Simulation summary

Y₃Au₂Si [P4/mmm] was studied in PET-MAD-S 1.6 (machine-learned potential), where its cell volume per atom equals 22.8 Å³/atom.
Within PET-OMat-S+D3(BJ) (machine-learned potential), CsCl-type potassium hydride [Pm3̄m] (remark: without LO-TO splitting) is found to have a highest-frequency Γ mode without LO–TO splitting of 449 cm-1.
PtAu₄ [I4/m] was studied in HSE06 hybrid DFT, where its cell volume per atom equals 17.0 Å³/atom.
Within r2SCAN meta-GGA, magnesium germanium nitride [R3m] (+3% biaxial strain in the (10-10) plane) is found to have a strain energy of 18.19 meV atom⁻¹ and a mean in-plane stress σ_∥ (positive = tensile) of 7.975 GPa.
Within DFT-LDA, TeSO₆ [R3̄] is found to have a low-frequency dielectric constant of 20.2.
Within r2SCAN meta-GGA, PdIn [Pm3̄m] (+0.75% uniaxial strain along [111]) is found to have a calculated energy gap of 0.00 eV. As measured, unstrained PdIn (B2, Pm-3m) has a band gap of 0 eV (a metal, no gap).
rhombohedral potassium niobate [R3m] (+4.5% shear strain between [11-20] and [1-100]) was studied in BLYP, where its strain energy equals 5.337 meV atom⁻¹ and its shear stress τ equals 2.750 GPa.
Within PET-MAD-S 1.6+D3(BJ) (machine-learned potential), Ag2SnGeBr6 [R3] is found to have a cell volume per atom of 31.0 Å³/atom.
Ti₂IrSi₃ [P4/mmm] was studied in PET-OMat-S (machine-learned potential), where its elastic stiffness constant C44 equals 61.00 GPa, its Voigt-Reuss-Hill Poisson ratio ν_VRH equals 0.403, its polycrystalline longitudinal sound velocity equals 5.302 km s⁻¹, its speed of sound (shear waves, polycrystal) equals 2.139 km s⁻¹ and its Debye temperature derived from elastic moduli equals 297.5 K.
Within GGA-PBEsol, scheelite-type YVO4 [I41/a] is found to have an average high-frequency dielectric constant of 5.101, a n_avg (long-wavelength limit, mean over directions) of 2.259 and an extraordinary minus ordinary refractive index of -0.101. Experimentally, YVO4 (I41/amd) has a refractive index of 1.97 (at 800 nm) and a size of the birefringence of 0.2268 (single crystal, at 589 nm, positive uniaxial).
Within GGA-PBEsol, TiSiC₂ [R3m] is found to have a cell volume per atom of 11.6 Å³/atom.
strontium zinc oxysulfide [P6₃mc] was studied in BLYP, where its calculated minimum direct energy gap equals 2.757 eV.
Rb₃K₃OSe₂ [Fmm2] was studied in r2SCAN+D3(BJ)-ATM, where its average high-frequency dielectric constant equals 3.716 and its n_avg (long-wavelength limit, mean over directions) equals 1.928.
Zr4PtGa [I422] was studied in HSE06 hybrid DFT (remark: without LO-TO splitting), where its highest-frequency Γ mode without LO–TO splitting equals 237 cm-1.
SrRhSi₆ [P4/mmm] was studied in r2SCAN meta-GGA, where its 300 K lattice-scattering resistivity in the basal plane equals 10.99 μΩ cm, its phonon contribution to the c-axis resistivity at 300 K equals 106.5 μΩ cm, its electron-phonon coupling strength λ equals 0.294 and its average distance an electron travels between collisions at 300 K equals 16.70 nm.
Pb₃HgTe₄ [C2/m] was studied in GFN1-xTB (tight binding) (remark: without LO-TO splitting), where its highest-frequency Γ mode without LO–TO splitting equals 157 cm-1.